[DFT (r2SCAN)] BrLa3O4 (P4/mmm) (remark: without LO-TO splitting): top zone-centre optical mode = 521 1/cm
[DFT (r2SCAN)] MnNa2SnTe4 (P-4) (remark: doubtful: it relaxed to a cell whose proportions differ from the given one's by over 8%): magnetization M = 0.00 Bohr magnetons per atom
[DFT-LDA] B19 TiPd (Pmma), -1.2% biaxial strain in the (100) plane (remark: without LO-TO splitting): top zone-centre optical mode = 257 1/cm
[HISS] Ti3Co2Ir3 (P-62m), -2.4% uniaxial strain along [0001]: density of electronic states g(E) within roughly 0.2 eV on either side of the Fermi level = 0.660 states/eV per atom, energy relative to the unstrained structure = 8.537 meV atom⁻¹, uniaxial stress (tension positive) = -8.825 GPa